{"formula": "TiNbCAs", "sg": "P-3m1, trigonal", "case": "neutral C antisite on the As site, 32-atom cell, μi = μi(pure element)", "xc": "DFT-HSE06", "remark": "doubtful: it includes the strain energy of another functional's geometry", "formation energy [eV]": 3.02}
{"formula": "Ti2VGe2", "sg": "P4/mbm", "case": "neutral Ti-on-Ge antisite, 30-atom cell, from the pure elements", "xc": "SevenNet-l3i5 (machine-learned potential)", "formation energy [eV]": 2.09}
{"formula": "Ta2W2MoN5", "sg": "P-6m2, hexagonal", "case": "neutral N vacancy (next to 3 Mo and 3 W), 40-atom cell, μi = μi(pure element)", "xc": "DFT-HSE06", "remark": "doubtful: it includes the strain energy of another functional's geometry", "formation energy [eV]": -0.37}
{"formula": "Y2ScInO", "sg": "P4/mmm", "case": "neutral Y-on-In antisite, 30-atom cell, from the pure elements", "xc": "DFT (LDA)", "remark": "doubtful: it includes the strain energy of another functional's geometry", "formation energy [eV]": 2.59}
{"formula": "Ti4TaN4", "sg": "I4/m, tetragonal", "case": "neutral N vacancy, 36-atom cell, μi = μi(pure element)", "xc": "PET-MAD-S 1.6 (machine-learned potential)", "formation energy [eV]": 3.41}
{"formula": "MgCdIn4O8", "sg": "C2/m, monoclinic", "case": "neutral In vacancy (4-fold site), 28-atom cell, μi = μi(pure element)", "xc": "vdW-DF-cx", "remark": "doubtful: it includes the strain energy of another functional's geometry", "formation energy [eV]": 7.96}
{"formula": "Pt2CuGa", "sg": "I4/mmm, tetragonal", "case": "neutral Pt vacancy, 32-atom cell, μi = μi(pure element)", "xc": "DFT-HSE06", "remark": "doubtful: it includes the strain energy of another functional's geometry", "formation energy [eV]": 1.75}
{"formula": "ZrCoZn4", "sg": "Pmma, orthorhombic", "case": "neutral Zn antisite on the Co site, 24-atom cell, μi = μi(pure element)", "xc": "DFT-HSE06", "remark": "doubtful: it includes the strain energy of another functional's geometry", "formation energy [eV]": -0.04}
{"formula": "InSbSSe2", "case": "neutral Se vacancy (next to 3 Sb) in a sheet, 35-atom cell, from the pure elements", "xc": "DFT-r2SCAN", "formation energy [eV]": 1.49}
{"formula": "CsRbLi2Se2", "sg": "P4mm, tetragonal", "case": "neutral Se vacancy (site 1 of 2), 48-atom cell, μi = μi(pure element)", "xc": "DFT-r2SCAN", "formation energy [eV]": 4.98}
{"formula": "Ca3Pt4Si2", "sg": "C2/m, monoclinic", "case": "neutral Pt vacancy (3-fold site), 27-atom cell, μi = μi(pure element)", "xc": "SCAN+rVV10", "remark": "doubtful: it includes the strain energy of another functional's geometry", "formation energy [eV]": 2.46}
{"formula": "Sr2Pt6BP", "sg": "R-3m, rhombohedral", "case": "neutral Sr vacancy, 30-atom cell, μi = μi(pure element)", "xc": "AM05", "remark": "doubtful: it includes the strain energy of another functional's geometry", "formation energy [eV]": 4.05}
{"formula": "SrCaTi2O6", "sg": "I-42m", "case": "neutral Ti vacancy, 40-atom cell, from the pure elements", "xc": "DFT-r2SCAN", "formation energy [eV]": 16.52}
{"formula": "BaIrPdIn2", "sg": "P4/nmm", "case": "neutral In-on-Ir antisite, 30-atom cell, from the pure elements", "xc": "r2SCAN+rVV10", "formation energy [eV]": -0.11}
{"formula": "Nb2PtGa3", "sg": "P6_3/mmc, hexagonal", "case": "neutral Pt vacancy, 36-atom cell, μi = μi(pure element)", "xc": "DFT-HSE06", "remark": "doubtful: it includes the strain energy of another functional's geometry", "formation energy [eV]": 2.52}
{"formula": "Cd5B3O9Cl", "sg": "Cm", "case": "neutral O vacancy (site 3 of 5), 36-atom cell, from the pure elements", "xc": "r2SCAN+D4", "remark": "doubtful: it includes the strain energy of another functional's geometry", "formation energy [eV]": 5.06}
{"formula": "CsGaBr4", "sg": "Pnma", "case": "neutral Ga vacancy, 24-atom cell, from the pure elements", "xc": "DFT-PBEsol", "formation energy [eV]": 4.79}
{"formula": "K2TiS3", "sg": "C2/c, monoclinic", "case": "neutral S vacancy (6-fold site), 24-atom cell, μi = μi(pure element)", "xc": "LAK", "remark": "doubtful: it includes the strain energy of another functional's geometry", "formation energy [eV]": 3.08}
{"formula": "In8Te3Se4S", "sg": "P3m1, trigonal", "case": "neutral Se vacancy (site 4 of 4), 48-atom cell, μi = μi(pure element)", "xc": "MACE-MPA-0 (machine-learned potential)", "remark": "doubtful: it includes the strain energy of another functional's geometry", "formation energy [eV]": 2.05}
{"formula": "BaCa3Pd8", "sg": "P3m1", "case": "neutral N interstitial, 36-atom cell, from the pure elements", "xc": "DFT-HSE06", "remark": "doubtful: it includes the strain energy of another functional's geometry", "formation energy [eV]": 1.05}
{"formula": "RhSn4", "sg": "C2/m", "case": "neutral Rh vacancy, 30-atom cell, Rh-rich", "xc": "DFT-r2SCAN", "formation energy [eV]": 1.97}
{"formula": "ordered InAs0.25Sb0.75", "sg": "Pm, monoclinic", "case": "neutral Sb antisite on the In site (site 1 of 4), 32-atom cell, μi = μi(pure element)", "xc": "DFT (LDA)", "remark": "doubtful: it includes the strain energy of another functional's geometry", "formation energy [eV]": 1.21}
{"formula": "MgTiRh4Zn2", "sg": "P4/mmm, tetragonal", "case": "neutral Zn vacancy (site 2 of 2), 32-atom cell, μi = μi(pure element)", "xc": "r2SCAN+SOC", "remark": "doubtful: it includes the strain energy of another functional's geometry", "formation energy [eV]": 3.08}
{"formula": "Sr5Al5Sn", "sg": "P-6m2, hexagonal", "case": "neutral Sr vacancy (16-fold site), 44-atom cell, μi = μi(pure element)", "xc": "DFT-HSE06", "remark": "doubtful: it includes the strain energy of another functional's geometry", "formation energy [eV]": 1.65}